{"formula": "tetragonal Cu₁₃Pd₃ (100) surface", "sg": "P4/mmm, No. 123", "xc": "DFT-r2SCAN", "surface energy [J/m²]": 1.7}
{"formula": "orthorhombic Bi₃Ba₆O (111) surface", "sg": "Cmc2₁, No. 36", "xc": "DFT-PBEsol", "surface energy [J/m²]": 0.4}